Calculated properties

Formula; Symmetry; Case; Method; Remark; top zone-centre optical mode [cm-1]
Sb2STe2; R3m; at 1.5 GPa; PET-OMat-S+D3(BJ) (machine-learned potential); without LO-TO splitting; 200
delta1-MoN; -; -; MACE-MPA-0 (machine-learned potential); without LO-TO splitting; 520
Cd1 Hg3 S2 Se2; P3m1; -; PET-OMAD-S (machine-learned potential); without LO-TO splitting; 266
Ag1 Mg1 Sb1; F4̄3m; +2.4% biaxial strain in the (001) plane, other dimensions held; MACE-MPA-0 (machine-learned potential); without LO-TO splitting; 138
Ga1 Te1; -; sheet, -2.4% biaxial strain in its plane; LDA; without LO-TO splitting; 303
Cd2SSe; P-4m2; -; rev-vdW-DF2; without LO-TO splitting; 241
Al1 Ga2 In3 P6; P31m; +2% biaxial strain in the (0001) plane, other dimensions held; PBEsol; without LO-TO splitting; 394
Cs1 N2; I4/mmm; -; r2SCAN; without LO-TO splitting; 2016
As1 P1 Ta2; Imm2; +4.5% uniaxial strain along [010], other dimensions held; MACE-MPA-0 (machine-learned potential); without LO-TO splitting; 320
LiSbO2; P4mm; +0.8% uniaxial strain along [110]; rev-vdW-DF2; without LO-TO splitting; 518
N3 Sc2 Y1; I4/mmm; +1.6% biaxial strain in the (001) plane; rev-vdW-DF2; without LO-TO splitting; 593
Ru1 Ti1; Pm3̄m; on the lattice of TiFe; SevenNet-l3i5 (machine-learned potential); without LO-TO splitting; 240
As1 Ge1 O3; Fm3̄m; -; SevenNet-l3i5 (machine-learned potential); without LO-TO splitting; 672
H2 V1; Fm3̄m; on the lattice of TiH2; PBEsol; without LO-TO splitting; 1178
Mg8 S4 Se3 Te1; P3m1; -; MACE-MPA-0 (machine-learned potential); without LO-TO splitting; 376
KMg2Ga; F-43m; -; PET-MAD-S 1.6 (machine-learned potential); without LO-TO splitting; 191